Simulation summary

We ran r²SCAN+U on Ca10CoCr9O38(O2) (C2) and found that its largest local moment is 2.63 μB, its μ_0M is 0.04 T and its energetic preference for ferromagnetism over the lowest-lying alternative ordering is 8 meV per magnetic atom.